DFT results

We ran HSE06 on HfMo2O8 (hafnium molybdate) (space group P4/nnc, #126) and found that its calculated energy gap is 4.53 eV.
We ran r2SCAN on ordered Hg0.25Cd0.75Te (space group I-42m, #121) and found that its calculated smallest direct gap is 0.52 eV. In experiments on Hg0.25Cd0.75Te (alloy, F-43m), the optical gap is 1.03 eV (film, electrodeposited, annealed at 300 C, optical absorption).
When NaPF6 (sodium hexafluorophosphate) (space group P63, #173) is calculated with HSE06, on the structure from r²SCAN+rVV10, of the electrons alone, at long wavelengths, the n (HSE06) is 1.287 and the Δn (HSE06) is 0.005.
When Na2H(OH) (space group Pm, #6) is calculated with PBEsol, the max. thickness-shear k² is 4.4 %, the highest e31,f of a substrate-clamped film is 0.26 C/m² and the largest ratio of the squared effective piezoelectric coefficient e31,f to the absolute permittivity is 0.7 GPa.
When defect chalcopyrite zinc aluminum selenide is calculated with a calculation of effective masses (r²SCAN on HSE06's structure, without spin-orbit coupling), the mean hole effective mass m_h* is 1.23 m_0, the DOS effective mass of electrons m_de is 0.22 m_0, the smallest principal value of the conduction-band effective mass tensor is 0.20 m_0, the m*_e along the heaviest axis is 0.31 m_0, the energy of the next band above the CBM at the same k-point, relative to the CBM is 0.46 eV and the hole density-of-states effective mass is 6.14 m_0.
We ran at 0 K, r²SCAN+rVV10 on BaI4 (space group P21, #4) and found that its max. clamped EO coefficient r_ij is 16.85 pm/V, its maximum clamped electro-optic figure of merit n³r is 213.6 pm/V and its constant-strain n³r normalised by the permittivity along the field for the most favourable direction is 19.19 pm/V.
We ran r²SCAN+rVV10 on vacancy-ordered double perovskite potassium hexachloropalladate(IV) (space group Fm-3m, #225) and found that its ρ_calc is 2.97 g/cm^3, its energy relative to competing phases is -117 meV/atom and its cohesive energy of the solid is 3.04 eV/atom.
We ran r2SCAN on CaCN2 (calcium cyanamide) (space group R-3m, #166) and found that its ρ_calc is 2.30 g/cm^3, its energy relative to competing phases is -453 meV/atom and its cohesive energy of the solid is 5.84 eV/atom. Measurements on it find a density of 2.29 g/cm³ (hexagonal, 298 K).
When CaAl2Se4 (space group I422, #97) is calculated with r²SCAN with independent particles and G0W0's gap, the ion-clamped dielectric constant within the independent-particle approximation (IPA) is 5.04, the Abbe number V_d is 22.2, the variation of the optical absorption onset with polarisation is 0.05 eV and the α(230 nm) is 19.01 per μm.
When WSi2P4 (space group R3m, #160) is calculated with HSE06, the calculated smallest direct gap is 0.78 eV.
When Hf2InB2 (space group P-6m2, #187) is calculated with r²SCAN+rVV10, from the optical spectrum, the Drude plasma frequency is 4.12 eV.
We ran r²SCAN, from the optical spectrum on Mg5InGa (space group Ima2, #46) and found that its Drude plasma frequency is 5.11 eV.
We ran r2SCAN on La4RuS3 (space group Pm-3m, #221) and found that its atomic volume is 25.6 A^3/atom.
When LuPdAs (space group P63/mmc, #194) is calculated with a learned potential, at 300 K with vibrations, on a structure that the potential relaxed and DFT didn't, the volume at 300 K from a machine-learned potential including vibrational effects is 18.94 A^3/atom.
When BaRu2H7 (space group Cmmm, #65) is calculated with r2SCAN, the ρ_calc is 6.13 g/cm^3, the energy relative to competing phases is 151 meV/atom, the cohesive energy of the solid is 3.27 eV/atom and the density of states at the Fermi energy is 0.37 per eV per atom.
We ran r2SCAN on LiNi2Al (space group Fm-3m, #225) and found that its ρ_ph(300 K) along the best-conducting direction (r2SCAN) is 6.37 μΩ-cm, its maximum-to-minimum directional resistivity ratio from the r²SCAN functional is 1, its phonon-limited resistivity at 77 K from the Ziman formula (r2SCAN) is 0.81 μΩ-cm, its phonon-limited (1/ρ)(dρ/dT) at T = 300 K from r2SCAN is 0.39 % per K, its τ_Drude (300 K, r2SCAN) is 20.5 fs and its intraband plasma energy at the r2SCAN level is 6.12 eV.
We ran HSE06 on GeTeSe (space group I212121, #24) and found that its calculated energy gap is 1.27 eV.
When SrPt2Al2 (space group I4/mmm, #139) is calculated with r2SCAN, the width of the spectral range with hyperbolic behavior is 0.00 eV, the chroma C* is 20, the CIELAB L* is 85, the CIELAB a* is -2, the CIELAB yellow-blue coordinate b* is 20 and the lowest principal plasma energy is 5.21 eV.
When A15 Nb3Ge (space group Pm-3n) is calculated with r2SCAN (remark: the magnetic order is undecided), the max. atomic moment is 0.09 μB, the spontaneous magnetization is 0.09 T, the absolute value of the spin polarization at E_F is 9 % and the energy by which FM order is favored over the best competing order is 1.5 meV per magnetic atom.
We ran r2SCAN on Li6Au3In2Sb (space group I-4m2, #119) and found that its enthalpy of formation is -0.55 eV/atom.
When InAl2AsTe3 (space group Pmm2, #25) is calculated with PBE, the atomic volume is 31.8 A^3/atom.
When AgPbMgF5 (space group C2/c, #15) is calculated with r2SCAN, the net spin moment is 0.00 μB per atom.
We ran PBEsol on ThCr2Si2-type LaIr2Si2 and found that its logarithmically averaged phonon energy ħω_log is 19.8 meV, its London magnetic penetration depth of the defect-free crystal is 57 nm, its clean-limit coherence length is 4083 nm and its electron–phonon coupling constant times mean square phonon energy is 256 meV².
We ran r²SCAN, averaged at 300 K on Ba3PbS4 (space group I4/mmm, #139) and found that its mean hole effective mass m_h* is 0.47 m_0.